Task: estimate the LAK on r2SCAN geometries result for a Zn atom (bonded to 4 O; 2.41 Å from the defect) at an O vacancy holding two H (charge 0; as two H on metals; the missing O was bonded to 1 In, 1 Ga and 1 Zn; nearest metals Ga at 1.9 Å, Zn at 2.3 Å, In at 2.5 Å, Ga at 2.8 Å and Ga at 3.1 Å) in InGaZnO4 with an amorphous structure (remark: such values missed their lab check; a learned potential made the glass; includes a lasting rearrangement of the glass).
Answer: ⁶⁷Zn quadrupole coupling constant (C_Q) -23.5 MHz